Relaxed structures from a DFT study of Si2Cl6 adsorbed on a free monolayer of WS2

They can include metastable forms and reference structures, such as a clean host or a free molecule. Learned potentials proposed many of the starting structures, and made any amorphous part.

A slab (Cl6S32Si2W16), relaxed in r2SCAN+rVV10 with the first atom held:
56
Lattice="12.6823 0 0 -6.3411 10.9832 0 0 0 24" pbc="T T F"
S 1.585 0.915 5
S 4.754 0.915 4.998
S 7.925 0.914 4.996
S 11.097 0.915 4.997
S 0 3.66 4.999
S 3.169 3.66 5
S 6.338 3.66 4.997
S 9.51 3.66 4.995
S -1.586 6.405 4.996
S 1.584 6.406 5
S 4.754 6.406 5
S 7.924 6.406 4.996
S -3.172 9.153 4.995
S -0.001 9.151 4.997
S 3.169 9.15 4.998
S 6.34 9.152 4.997
W -0.001 1.829 6.561
W 3.17 1.829 6.563
W 6.34 1.829 6.559
W 9.51 1.829 6.558
W -1.587 4.574 6.559
W 1.584 4.575 6.562
W 4.754 4.576 6.561
W 7.925 4.575 6.558
W -3.172 7.322 6.557
W -0.001 7.321 6.56
W 3.169 7.321 6.562
W 6.34 7.321 6.56
W -4.757 10.067 6.56
W -1.586 10.067 6.559
W 1.585 10.067 6.559
W 4.754 10.067 6.559
S 1.584 0.913 8.125
S 4.756 0.913 8.124
S 7.926 0.915 8.122
S 11.094 0.915 8.123
S -0.002 3.66 8.123
S 3.169 3.66 8.125
S 6.34 3.659 8.121
S 9.509 3.659 8.12
S -1.589 6.404 8.12
S 1.583 6.406 8.125
S 4.756 6.406 8.125
S 7.927 6.405 8.119
S -3.171 9.152 8.119
S 0 9.153 8.121
S 3.169 9.153 8.123
S 6.338 9.153 8.121
Cl -1.579 4.489 11.397
Cl 7.784 4.554 11.369
Cl -1.512 8.242 11.362
Cl 7.849 8.308 11.361
Si 9.449 5.226 12.325
Si -3.187 7.584 12.312
Cl 9.417 4.563 14.247
Cl -3.174 8.276 14.224

A slab (Cl6S32Si2W16), relaxed in r2SCAN+rVV10 with the first atom held:
56
Lattice="12.6823 0 0 -6.3411 10.9832 0 0 0 24" pbc="T T F"
S 1.585 0.915 5
S 4.753 0.915 4.998
S 7.923 0.914 4.993
S 11.097 0.914 4.993
S -0.001 3.66 4.996
S 3.168 3.658 4.997
S 6.338 3.66 4.995
S 9.51 3.662 4.992
S -1.588 6.406 4.995
S 1.584 6.405 4.995
S 4.754 6.406 4.995
S 7.925 6.407 4.995
S -3.173 9.153 4.998
S -0.004 9.152 4.995
S 3.169 9.151 4.993
S 6.341 9.152 4.996
W -0.002 1.83 6.559
W 3.169 1.83 6.563
W 6.339 1.83 6.558
W 9.51 1.831 6.552
W -1.588 4.575 6.557
W 1.584 4.576 6.558
W 4.753 4.576 6.557
W 7.925 4.576 6.556
W -3.173 7.321 6.559
W -0.002 7.32 6.556
W 3.169 7.322 6.557
W 6.339 7.321 6.557
W -4.758 10.068 6.561
W -1.587 10.068 6.56
W 1.584 10.066 6.555
W 4.753 10.066 6.556
S 1.581 0.915 8.125
S 4.757 0.914 8.125
S 7.928 0.913 8.114
S 11.092 0.914 8.114
S -0.002 3.662 8.12
S 3.169 3.662 8.122
S 6.339 3.662 8.118
S 9.509 3.66 8.118
S -1.587 6.405 8.12
S 1.583 6.407 8.12
S 4.754 6.407 8.12
S 7.924 6.405 8.12
S -0.002 9.149 8.118
S -3.172 9.152 8.123
S 3.168 9.152 8.12
S 6.338 9.15 8.12
Cl 1.249 10.174 11.331
Cl 7.505 2.508 11.391
Cl -1.424 2.581 11.378
Cl 4.987 10.245 11.37
Si 8.238 0.85 12.315
Si 10.596 0.905 12.323
Cl 7.544 0.793 14.226
Cl 11.274 0.917 14.241

A slab (Cl6S32Si2W16), relaxed in r2SCAN+rVV10 with the first atom held:
56
Lattice="12.6823 0 0 -6.3411 10.9832 0 0 0 24" pbc="T T F"
S 1.585 0.915 5
S 4.756 0.915 5
S 7.927 0.915 5.002
S 11.096 0.915 5.001
S 0 3.662 5.002
S 3.169 3.661 5.001
S 6.341 3.66 5
S 9.512 3.66 5.002
S -1.584 6.406 5.002
S 1.585 6.406 5.003
S 4.755 6.407 5.001
S 7.927 6.406 5
S -3.17 9.152 5
S 0.001 9.151 5.002
S 3.169 9.151 5.002
S 6.341 9.152 5
W 0.001 1.831 6.562
W 3.17 1.83 6.562
W 6.341 1.83 6.563
W 9.511 1.83 6.565
W -1.586 4.575 6.565
W 1.585 4.576 6.566
W 4.755 4.576 6.562
W 7.926 4.576 6.563
W -3.17 7.322 6.562
W 0 7.321 6.566
W 3.171 7.322 6.565
W 6.341 7.322 6.562
W -4.756 10.067 6.562
W -1.585 10.066 6.562
W 1.585 10.068 6.565
W 4.756 10.066 6.562
S 1.585 0.915 8.125
S 4.754 0.913 8.123
S 7.925 0.915 8.129
S 11.1 0.913 8.121
S -0.001 3.66 8.128
S 3.172 3.66 8.127
S 6.34 3.661 8.121
S 9.51 3.662 8.128
S -1.586 6.406 8.127
S 1.586 6.406 8.128
S 4.757 6.405 8.127
S 7.927 6.408 8.123
S -3.171 9.152 8.125
S -0.001 9.153 8.127
S 3.171 9.153 8.127
S 6.341 9.152 8.125
Cl 10.007 1.613 11.349
Cl 5.891 1.991 11.373
Cl 7.515 4.9 11.383
Si 7.056 3.244 12.475
Si 9.024 2.145 13.05
Cl 8.58 0.48 14.129
Cl 10.193 3.39 14.153
Cl 6.058 3.795 14.159

A slab (Cl6S32Si2W16), relaxed in r2SCAN+rVV10 with the first atom held:
56
Lattice="12.6823 0 0 -6.3411 10.9832 0 0 0 24" pbc="T T F"
S 1.585 0.915 5
S 4.752 0.916 4.994
S 7.926 0.917 4.991
S 11.098 0.917 4.995
S -0.001 3.661 4.999
S 3.168 3.66 4.997
S 6.34 3.661 4.992
S 9.512 3.662 4.995
S -1.587 6.406 4.997
S 1.583 6.405 4.996
S 4.755 6.407 4.992
S 7.926 6.407 4.994
S -3.173 9.152 4.996
S -0.003 9.151 4.993
S 3.169 9.153 4.991
S 6.341 9.153 4.994
W -0.001 1.831 6.561
W 3.17 1.831 6.561
W 6.34 1.83 6.554
W 9.511 1.831 6.556
W -1.586 4.577 6.56
W 1.585 4.577 6.561
W 4.755 4.576 6.555
W 7.926 4.576 6.555
W -3.172 7.321 6.559
W -0.001 7.322 6.558
W 3.169 7.323 6.554
W 6.34 7.322 6.555
W -4.758 10.067 6.56
W -1.586 10.068 6.556
W 1.583 10.069 6.552
W 4.754 10.069 6.554
S 1.585 0.914 8.124
S 4.757 0.915 8.12
S 7.924 0.915 8.117
S 11.094 0.914 8.12
S -0.001 3.661 8.123
S 3.172 3.663 8.123
S 6.341 3.658 8.115
S 9.509 3.661 8.12
S -1.587 6.408 8.122
S 1.586 6.409 8.121
S 4.754 6.407 8.113
S 7.923 6.405 8.12
S -3.17 9.153 8.118
S 0 9.154 8.118
S 3.166 9.156 8.113
S 6.335 9.152 8.119
Cl -4.559 8.449 11.324
Cl 5.717 5.065 11.373
Cl 3.998 7.918 11.35
Si 5.212 6.714 12.454
Si 7.146 7.883 13.018
Cl 4.244 6.147 14.15
Cl 8.354 6.677 14.124
Cl 6.639 9.534 14.093
